Simulation summary

Ni2SiO4 [Fd-3m, cubic], -1.6% biaxial strain in the (110) plane
functional: r2SCAN+rVV10
net spin moment: 0.6 μB/atom